First-principles data

At the r2SCAN on r2SCAN+rVV10 geometries level, a surface Rh atom (bonded to 9 Rh, and to O of the adsorbate; level with the adsorbate-free surface's top heavy atom; one of 3 alike) beside intact adsorbed OH on pristine rhodium (111) substrate (surface coverage 1.01 nm⁻²) shows a Bader charge of Rh (ground state) of 0.12 e and a Bader charge of Rh (with the core hole, counting its charge) of 0.00 e.
At the r2SCAN+rVV10 level, isolated Rh atom on free-standing monolayer 1H-MoS2 stretched biaxially by 6%, with two closest-spaced S vacancies on opposite faces (where the adatom comes to rest) shows a Bader charge of Rh of -0.59 e, a Hirshfeld moment of Rh of 0.07 μB, a net spin moment of 1 μB and a shortest Rh-Mo distance of 2.39 Å.